r²SCAN gives VAuZn (Cmcm, no. 63) a states at Fermi level with spin-orbit coupling of 0.56 per eV per atom.